Calculated properties

HSE12s+SOC run on WIr2Al(110) [P4/mmm, no. 123], 8.0 Å thin film (remark: doubtful: it includes the strain energy of another functional's geometry) finished: surface energy = 3.21 J/m²
r2SCAN meta-GGA run on YAuSi(11-20) [P63mc, no. 186], 8.5 Å thin film finished: surface energy = 1.48 J/m²
EAM (force field) run on Ta8Pd(100) [I4/mmm, no. 139], 19.3 Å thin film finished: surface energy = 2.54 J/m²
DFT-LDA run on Cr2InCl6(11-20) [P-31m, no. 162], 6.2 Å thin film (remark: doubtful: it includes the strain energy of another functional's geometry) finished: surface energy = 0.29 J/m²
r2SCAN meta-GGA run on TiNbMo5(010) [Fmm2, no. 42], 11.2 Å thin film finished: surface energy = 2.71 J/m²
AM05 run on ScNiP(010) [Pnma, no. 62], 5.6 Å thin film (remark: doubtful: it includes the strain energy of another functional's geometry) finished: surface energy = 2.26 J/m²
r2SCAN+D3(BJ)-ATM run on BaIn2Te4(100) [I422, no. 97], 12.7 Å thin film finished: surface energy = 0.29 J/m²
HSE06 hybrid DFT run on Li4ZnN2 [R-3m], (11-20) surface, 5.4 Å film finished: surface energy = 0.85 J/m²